Computed values

Ga-doped Si3Ge (P-4m2, 1.5×10²¹ cm⁻³, 4.17% of Si sites substituted), ordered alloy, periodic array of neutral dopants, site beside 2 Si and 2 Ge, at the undoped r2SCAN lattice, a competing form, moved to the site beside 4 Si, site symmetry -42m; r2SCAN meta-GGA (remark: not checked against measurements); energy relative to the preferred form with site symmetry mm2 0.11 eV; average Ga nearest-neighbor distance 2.387 angstrom; displacement of the Ga atom from its ideal lattice site 0.00 angstrom
In-doped Si3Ge (P-4m2, 2.08% of Si sites substituted, 7.5×10²⁰ cm⁻³), ordered alloy, periodic array of neutral dopants, site beside 2 Si and 2 Ge, at the undoped r2SCAN lattice, a competing form, moved to the site beside 4 Si, site symmetry -42m; r2SCAN meta-GGA (remark: not checked against measurements); energy relative to the preferred form with site symmetry mm2 0.19 eV; average In nearest-neighbor distance 2.522 angstrom; displacement of the In atom from its ideal lattice site 0.00 angstrom